Calculated properties

With RPBE//r²SCAN+rVV10, we obtain for the ligand transfer F* + HI → I* + HF, which hands I to a top Si atom (originally bonded to 3 O and 1 F) on amorphous SiO₂ with 4.1 F/nm² (1.45 nm² cell) (remark: not checked against measurements; one patch of a glass that a learned potential made; the surface is metastable, as it has a lower form) an adsorption energy before reaction (negative if bound) of 0.42 eV, a reaction energy (from the separated reactants to the separated products) of 0.73 eV, a reaction energy (from the separated reactants to the adsorbed products, before desorption) of 0.75 eV and a desorption energy of the gaseous product of -0.02 eV. With HSE06-D3(BJ)//r²SCAN+rVV10, we obtain for the etch step CHF3(g) → CF2 (near the surface, with no covalent bond to it) + F (on 2 Ga) + H (on 1 O) (CHF3 breaking its C-F bond) on bare β-Ga2O3(010) (1.37 nm² cell) (remark: not checked against measurements; the surface is metastable, as it has a lower form) an adsorption energy before reaction (negative if bound) of -0.55 eV and a reaction energy (from the separated reactants to the product) of -0.02 eV. With r²SCAN+rVV10, we obtain for the reaction WCl5 → WCl4* + Cl* (dissociative adsorption) on bare Ti(0001) (1.19 nm² cell) (remark: not checked against measurements; may bind too weakly, as it quenches the slab's magnetism in r2SCAN+rVV10; r2SCAN+rVV10's magnetism here may be an artefact) an adsorption energy before reaction (negative if bound) of -8.02 eV. With HSE06-D3(BJ)//r²SCAN+rVV10, we obtain for the reaction O-H* + Zr(OMe)4 → O-Zr(OMe)3* + MeOH (first ligand exchange) on hydroxylated α-Al₂O₃(0001), with 15.3 bridging OH per nm² (1.37 nm² cell) (remark: not checked against measurements) an adsorption energy before reaction (negative if bound) of -2.03 eV, a reaction energy (from the separated reactants to the separated products) of -1.64 eV, a reaction energy (from the separated reactants to the separated products, at the best site found) of -1.71 eV, a reaction energy (from the separated reactants to the adsorbed products, before desorption) of -2.33 eV and a desorption energy of the gaseous product of 0.69 eV. With r²SCAN+rVV10, we obtain for the reaction N-SiH(NH2)(NMe2)* + NH3 → N-SiH(NH2)2* + HNMe2 (co-reactant's ligand exchange; following N-H* + SiH(NMe2)3 → N-SiH(NMe2)2* + HNMe2 and then N-SiH(NMe2)2* + NH3 → N-SiH(NH2)(NMe2)* + HNMe2; the grafted Si is bonded to one NH of the surface) on NH₂/NH-terminated β-Si₃N₄(0001) (6.0 and 6.0 nm⁻², respectively) (1.50 nm² cell) (remark: not checked against measurements) an adsorption energy before reaction (negative if bound) of -0.37 eV, a reaction energy (from the separated reactants to the separated products) of 0.14 eV, a reaction energy (from the separated reactants to the separated products, at the best site found) of 0.07 eV, a reaction energy (from the separated reactants to the adsorbed products, before desorption) of -0.27 eV and a desorption energy of the gaseous product of 0.40 eV. With r²SCAN+rVV10, we obtain for the reaction AlCl3(g) → AlCl2* + Cl* (dissociative adsorption; the two halves go to the two atoms of one dimer) at whichever two nearby dimer atoms give the lowest path (bare Ge and bare Ge) on 2×1-reconstructed clean Ge(001) (2.56 nm² cell) (remark: not checked against measurements) an adsorption energy before reaction (negative if bound) of -1.78 eV, a reaction energy (from the separated reactants to the product) of -1.26 eV and a reaction energy (from the separated reactants to the product, at the best site found) of -1.42 eV. Calculations on the etch step (*C)2(*CF)CF + HF(g) → (*C)2CF2 + *CHF (HF breaking the C-C dimer bond) on diamond(100)-(2×1) with 1 F per dimer carbon (2 per dimer) (1.01 nm² cell) with RPBE//r²SCAN+rVV10 (remark: not checked against measurements) yield an adsorption energy before reaction (negative if bound) of 0.04 eV and a reaction energy (from the separated reactants to the product) of 6.58 eV. Calculations on the ligand transfer F* + AlCl(CH3)2 → Cl* + AlF(CH3)2, which hands Cl to a top Zr atom (originally bonded to 6 F) on a-ZrF₄ (1.39 nm² cell) with ωB97M-V//r²SCAN+rVV10 (remark: not checked against measurements; one site of one small amorphous model) yield an adsorption energy before reaction (negative if bound) of -1.60 eV, a reaction energy (from the separated reactants to the separated products) of 0.06 eV, a reaction energy (from the separated reactants to the adsorbed products, before desorption) of -1.49 eV and a desorption energy of the gaseous product of 1.55 eV. With ωB97M-V//r²SCAN+rVV10, we obtain for the reaction GeH4(g) → GeH3* + H* (dissociative adsorption; GeH3 goes to the Ga atom and H to the Sb atom) at two bonded surface atoms (bare Ga and bare Sb) on clean (110)-oriented GaSb surface (1.58 nm² cell) (remark: not checked against measurements) an adsorption energy before reaction (negative if bound) of -0.38 eV, a reaction energy (from the separated reactants to the product) of -0.09 eV and a reaction energy (from the separated reactants to the product, at the best site found) of -0.71 eV. With rev-vdW-DF2//r²SCAN+rVV10, we obtain for the reaction SnH4(g) → SnH3* + H* (dissociative adsorption) at the two atoms of the upper terrace's last dimer (bare Si and bare Si) on 2×1-reconstructed Si(001) with rebonded SB steps, otherwise H-terminated (4.73 nm² cell) (remark: not checked against measurements) an adsorption energy before reaction (negative if bound) of -0.38 eV and a reaction energy (from the separated reactants to the product) of -2.36 eV. Calculations on the reaction OH* + aniline → NHPh* + H2O (surface group's replacement) on amorphous InGaZnO₄ surface with 6.9 OH groups per square nanometer (1.16 nm² cell) with HSE06-D3(BJ)//r²SCAN+rVV10 (remark: not checked against measurements; one patch of a glass that a learned potential made) yield an adsorption energy before reaction (negative if bound) of -1.21 eV, a reaction energy (from the separated reactants to the separated products, at the best site found) of -0.47 eV and a reaction energy (from the separated reactants to the adsorbed products, before desorption) of -0.82 eV. Calculations on the ligand transfer Cl* + HI → I* + HCl, which hands I to a top La atom (originally bonded to 8 Cl) on (101̄0) LaCl₃ surface (1.96 nm² cell) with RPBE//r²SCAN+rVV10 (remark: not checked against measurements) yield an adsorption energy before reaction (negative if bound) of 0.04 eV, a reaction energy (from the separated reactants to the separated products) of 0.31 eV, a reaction energy (from the separated reactants to the adsorbed products, before desorption) of 0.38 eV, a desorption energy of the gaseous product of -0.07 eV and a reaction energy (from the separated reactants to the separated products, in the surface's lowest form found) of 0.04 eV.